We ran r2SCAN on Sn migration by the interstitial mechanism in cubic BAs (F-43m) (path: the lowest for long-range travel, charge 0) (remark: not checked against measurements) and found that its migration barrier is 2.78 eV, its migration volume (positive if pressure raises the barrier) is -6.4 Å³, its slope of the migration barrier with tensile biaxial strain in the (001) plane (minimum over orientations) is 52 meV/%, its slope of the migration barrier with tensile biaxial strain in the (001) plane (maximum over orientations) is 156 meV/%, its slope of the migration barrier with tensile strain under uniaxial stress along [110] (minimum over orientations) is 20 meV/% and its slope of the migration barrier with tensile strain under uniaxial stress along [110] (maximum over orientations) is 102 meV/%. We ran r2SCAN on an O vacancy with one H 4.3 Å away (charge 0; as H on metal; the missing O was bonded to 2 In and 2 Zn; the metals nearest to the vacant site are Zn at 1.9 Å, In at 2.1 Å, Zn at 2.2 Å, Zn at 2.6 Å and Zn at 3.2 Å) in non-crystalline In–Ga–Zn oxide with [In]:[Ga]:[Zn] = 1:1:2 (remark: not checked against measurements; a learned potential made the glass; it may ionize in a larger cell; this form is never the stable one in HSE06) and found that its standard deviation of the whole ESR pattern from In, Ga and H hyperfine splittings is 138.3 mT, its standard deviation of the whole ESR pattern from In, Ga and H hyperfine splittings (without the nucleus that adds most) is 20.0 mT and its participation ratio of the spin (as a share of a cell of about 160 atoms) is 0.106. We ran r2SCAN+rVV10 on wurtzite ZnO with Cd on 8.33% of the cation sites ((0001) film at -1% biaxial strain, one quasi-random Zn44Cd4O48 cell, single domain) (remark: not checked against measurements) and found that its elastic constant C11 is 203 GPa, its elastic constant C12 is 134 GPa, its elastic constant C13 is 122 GPa, its elastic constant C33 is 230 GPa and its elastic constant C44 is 32 GPa. When a substitutional ruthenium impurity at the titanium site in tetragonal SrTiO3 (I4/mcm) (charge +1, spin 3/2, about C1 symmetry, nucleus: O with 1 Ru at 1.90 Å, 1 Ti at 2.09 Å and 2 Sr at 2.72 Å, 1.9 Å from the atom with the most spin) is calculated with HSE06 (remark: some of the distortion may be the host's own), the principal ¹⁷O hyperfine value (smallest in size) is 6.58 MHz, the principal ¹⁷O hyperfine value (middle in size) is -9.07 MHz, the principal ¹⁷O hyperfine value (largest in size) is -10.2 MHz and the core-polarization part of the isotropic ¹⁷O hyperfine coupling is 7.67 MHz. We ran HSE06 on Hf on Al's site next to Hf on Al's site in alpha-Al2O3 (R-3c) (charge 0, spin 1, about Ci symmetry) (remark: the ground state is unsure) and found that its net spin on all the Al atoms is 0.06 electrons, its net spin on all the Hf atoms is 1.38 electrons and its net spin on all the O atoms is 0.56 electrons. We ran DD-PBE0 on HSE06 geometries on a substitutional vanadium impurity at the silicon site paired with a substitutional arsenic impurity at the silicon site in 4H-SiC (4H polytype, charge 0, spin 1, on the hexagonal site of Si and the quasi-cubic site of Si, about Cs symmetry, nucleus: As with 4 C at 1.89 to 1.94 Å, part of the defect, 3.17 Å from the atom with the most spin) and found that its quadrupole coupling eQVzz/h of ⁷⁵As is -29.0 MHz and its net spin on the atom (in its Voronoi cell) is 0.015 electrons. We ran HSE06 on Hf on In's site near the interface of amorphous HfO2 on amorphous In3GaZn2O8 (1.5 Å into the amorphous In3GaZn2O8 from interface 1, at a site bonded to 5 O, Fermi level at the VBM of amorphous In3GaZn2O8, against hcp Hf and tetragonal In) (remark: one site in one model; a hybrid's energy for a metal is a doubtful reference; not checked against measurements) and found that its formation energy (charge +1) is -7.63 eV. We ran HSE06 ΔSCF on r2SCAN geometries on the nearest metal to an H on metal at an O vacancy holding one H (charge -1; with two electrons trapped on metals) in non-crystalline In–Ga–Zn oxide with [In]:[Ga]:[Zn] = 1:1:4 (remark: not checked against measurements; a learned potential made the glass; without the cell's charged background, about 0.2 eV higher per unit of positive charge; most sites may ionize in a larger cell; some sites include a lasting rearrangement of the glass; most sites are probably less stable than at charge +1) and found that its core-level Ga 2p binding-energy shift (relative to its element's mean in the defect-free film, mean over 5 sites where that is Ga) is 0.03 eV, its core-level Ga 2p binding-energy shift (relative to its element's mean in the defect-free film, lowest of 5 sites where that is Ga) is -0.32 eV, its core-level Ga 2p binding-energy shift (relative to its element's mean in the defect-free film, highest of 5 sites where that is Ga) is 0.24 eV, its core-level Zn 2p binding-energy shift (relative to its element's mean in the defect-free film, mean over 16 sites where that is Zn) is 0.15 eV, its core-level Zn 2p binding-energy shift (relative to its element's mean in the defect-free film, lowest of 16 sites where that is Zn) is -0.57 eV and its core-level Zn 2p binding-energy shift (relative to its element's mean in the defect-free film, highest of 16 sites where that is Zn) is 0.60 eV. When KTaO3 (Pm-3m) (cubic perovskite structure, in shear on (110) along [1-10], other stresses relaxed) is calculated with RPBE (remark: past the first instability in r2SCAN), the true shear stress (at 1.4% shear strain) is 2.19 GPa, the true shear stress (at 3.5% shear strain) is 5.42 GPa, the true shear stress (at 7% shear strain) is 10.5 GPa, the true shear stress (at 10.5% shear strain) is 15.1 GPa, the true shear stress (at 14% shear strain) is 18.9 GPa and the true shear stress (at 17.5% shear strain) is 21.8 GPa. We ran RPBE//rev-vdW-DF2 on SiH2I2 adsorbed on Si-terminated TaSi2(10-12) precovered with 7.9 CH3O per nm² (1.53 nm² cell) (remark: the same calculation in rev-vdW-DF2 missed its lab check on clean surfaces; the surface itself rearranges; the layer rearranges into a lower form than its reference; an adsorbed state may be short-lived; it may split as it lands; the layer has a lower arrangement that the search missed; the search may have missed a lower arrangement of the layer; may include a further rebuilding of the surface; it binds differently on the clean surface) and found that its change in adsorption energy from the clean surface (positive if weaker) is 0.16 eV. When SiF2 on Si-terminated ZrSi2(021) (cell axes c < a < b) is calculated with r2SCAN+rVV10//rev-vdW-DF2 (remark: the same calculation in rev-vdW-DF2 missed its lab check), the adsorption energy (negative if bound) is -2.57 eV and the formation energy (against HF(g), SiH4(g) and H2(g)) is -3.42 eV. We ran rev-vdW-DF2 with HSE06 band edges on iron at an interstitial site in 1T-HfS2 (with the pure elements as reservoirs) (remark: a lower state may be missing; not checked against measurements) and found that its formation energy with Fermi level in mid gap is 0.11 eV and its most stable charge with Fermi level in mid gap is 2 e. When a substitutional hafnium impurity at the yttrium site paired with a substitutional fluorine impurity at the oxygen site in cubic Y2O3 (Ia-3) (charge -1, spin 1/2, on the Y site with 6 O at a mean 2.28 Å, about C1 symmetry, nucleus: Y with 5 O at 2.22 to 2.36 Å and 1 F at 2.32 Å, with the most spin) is calculated with HSE06 (remark: hardly checked against measurements for such a metal; the orbital term is left out, and may be large; the isotropic part lacks core polarization), the principal ⁸⁹Y hyperfine value (smallest in size) is -50.2 MHz, the principal ⁸⁹Y hyperfine value (middle in size) is -50.8 MHz and the principal ⁸⁹Y hyperfine value (largest in size) is -59.4 MHz. When a native oxygen interstitial paired with a substitutional titanium impurity at the hafnium site in monoclinic HfO2 (P2_1/c) (charge +1, spin 1/2, about C1 symmetry, nucleus: O with 3 Hf at 2.06 to 2.12 Å and 1 O at 2.22 Å, 2.22 Å from the atom with the most spin) is calculated with r2SCAN on HSE06 geometries (remark: in a test radical the isotropic part was over 25% off the all-electron value), the isotropic ¹⁷O hyperfine coupling a is -34.9 MHz and the axial ¹⁷O hyperfine coupling b (A∥ = a + 2b) is -29.4 MHz. When the band of the rock of NH2 bonded to N and Ru (mixed with the twist of NH2 bonded to N and Ru; one mode per cell) at the reacting site after the step O-Ru(EtCp)* + N2H4 → O-Ru(NHNH2)* + EtCpH (earlier: Ru(EtCp)(dmpd) binds at O-H and loses dmpd as Hdmpd; dmpd = 2,4-dimethylpentadienyl) on α-cristobalite SiO2(101) slab bearing 4.9 single silanols (≡Si-OH) per square nanometer of surface (1.6 nm² cell) is calculated with r2SCAN+rVV10 (remark: not checked against measurements; the product may have lower forms; less sure, as it couples to atoms that were held), the infrared intensity (per cell, field normal to the surface) is 3.9 km/mol. When the reaction Rh(CH2CHCH2)(CO)2* → Rh(CH2CHCH2)(CO)* + CO* on Si-terminated MnP-type RhSi(011) (axes b < a < c) precovered with 7.6 I per nm² (1.58 nm² cell) is calculated with harmonic transition-state theory on rev-vdW-DF2 (remark: this method missed its lab check on clean surfaces' barriers; an adsorbed state may be short-lived; may be too fast, as any rise to the separated fragments isn't counted), the log10 of the forward rate constant in s⁻¹ (200 °C) is 1.8, the log10 of the forward rate constant in s⁻¹ (300 °C) is 3.9 and the log10 of the forward rate constant in s⁻¹ (400 °C) is 5.3. We ran one-shot HSE06 on r2SCAN+rVV10 orbitals and geometries on a slab model of the monoclinic ZrO2 (001) surface (P21/c, free-standing, 6 cation layers) (2×1 cell, bare, doped with 2 Nd for Zr and 1 O vacancy per 54 Å² cell, dopants in the outermost cation layer) (remark: not checked against measurements; includes a lasting rearrangement of the host; the k-mesh can miss a band edge; 4f levels left out) and found that its ionisation energy (face near the dopants) is 6.94 eV, its ionisation energy (far face) is 8.84 eV, its electron affinity (face near the dopants) is 1.61 eV, its electron affinity (far face) is 3.52 eV and its calculated band gap (counting any surface states) is 5.32 eV. When an O vacancy with added F near the interface of amorphous SiO2 on monolayer MoS2 (1.8 Å into the amorphous SiO2 from interface 1) is calculated with HSE06+D3(BJ) (remark: one site in one model; this method missed its lab check), the isotropic Si-29 hyperfine coupling of the atom with the most spin (charge state 0) is -1047.8 MHz. We ran HSE06 ΔSCF on r2SCAN+rVV10 geometries on a surface Zn atom (bonded to 3 O, and to N of the adsorbate; 0.1 Å above the adsorbate-free surface's top heavy atom; one of 2 alike) beside the adsorbed product of the step SiH2(NEt2)2 → SiH2(NEt2)* + NEt2* on bare wurtzite ZnO(10-10) (coverage 0.75 per nm²) (remark: its lab check passed, but had no case like this; its calibration, in a metal, may not carry over; the product may have lower forms) and found that its core-level Zn 2p3/2 binding energy (from the vacuum level of the adsorbate-free surface, calibrated to one measured line) is 1026.13 eV. We ran r2SCAN on F-doped amorphous In-Ga-O (one F_O, In:Ga = 3:1) (at an O site originally bonded to In at 2.15 Å, In at 2.16 Å, In at 2.17 Å, In at 2.21 Å) (remark: a learned potential made the glass; not checked against measurements; one site in one model) and found that its Fermi level, counted upwards from the conduction band minimum, at which the ion takes two electrons and parts into a neutral O vacancy and a distant ion (charge +1) is 1.10 eV. When the reaction H2* → 2 H* on Si-terminated PtSi(011) (axes b < a < c) precovered with 12.7 Pt per nm² (1.58 nm² cell) is calculated with rev-vdW-DF2 (remark: this method missed its lab check on clean surfaces' barriers; the surface itself rearranges; the layer rearranges into a lower form than its reference; it may split as it lands; the layer has a lower arrangement that the search missed; counts from the reactant's rearranged layer; the layer is metastable), the activation barrier from the adsorbed reactant is 0.02 eV. When a ZrSSe/GaSe van der Waals bilayer in AbbA BaC stacking, upper ZrSSe layer with Se facing GaSe, S facing vacuum and Zr in between (sites lettered from the bottom, anions in capitals, strained to a common lattice) is calculated with r2SCAN+rVV10 (remark: not checked against measurements), the interlayer spacing between the facing atomic planes is 3.280 Å, the electrostatic potential step (vacuum above minus below) is 36.8 mV, the interlayer shear mode of rigid layers is 12.3 cm-1, the interlayer breathing mode of rigid layers is 29.1 cm-1 and the electron transfer from the lower layer to the upper is 1.09 ×10¹² cm⁻². When the reaction Al(C2H5)3* → Al(C2H5)2* + C2H5* on Al/Cu-terminated θ-CuAl2(101) is calculated with optB88-vdW//rev-vdW-DF2 (remark: this method puts whole depositions too far uphill), the reaction energy (each species adsorbed separately) is -0.31 eV. We ran G0W0@ωB97X-D3(BJ)//ωB97X-D3(BJ) on gaseous TiF4(NCMe) (name: (acetonitrile)tetrafluorotitanium) (remark: not checked against measurements) and found that its binding energy of occupied level 7 (counted from the highest, with levels of like energy grouped) is 15.6 eV, its binding energy of occupied level 8 (counted from the highest, with levels of like energy grouped) is 15.8 eV, its binding energy of occupied level 9 (counted from the highest, with levels of like energy grouped) is 16.5 eV, its binding energy of occupied level 10 (counted from the highest, with levels of like energy grouped) is 17.3 eV, its binding energy of occupied level 11 (counted from the highest, with levels of like energy grouped) is 18.7 eV and its binding energy of occupied level 12 (counted from the highest, with levels of like energy grouped) is 26.2 eV.